PdAu2Te4 [Imma, no. 74] by r2SCAN+rVV10 -> field gradient Vzz (Pd) -2.59 ×10²¹ V/m², field gradient's asymmetry (Pd) 0.29, quadrupole coupling size (Pd) 41.3 MHz, highest NQR line (Pd) 12.2 MHz